Computed values

Formula  Symmetry  Method  Result
V6AlSn  Pm-3  r²SCAN, with independent particles  extinction coefficient k of the film at 193 nm 1.81; thin-film refractive index (n) at λ = 193 nm 1.61
pyrochlore Bi₂O₇Pt₂  -  r²SCANh, of the electrons alone, at long wavelengths  birefringence magnitude 0.000; optical index n 2.764